Task: estimate the HSE06 (relaxed in HSE06) result for H interstitial defect in amorphous InGaZnO4 (168-atom sample no. 8, Fermi level at the conduction band minimum, against ½H2) (remark: a learned potential made the glass; the activation energy is too high, to judge by measurements; corrected for the glass's own relaxation).
Answer: formation plus migration energy for long-range diffusion, from the lowest-energy site, charge state +1 0.32 eV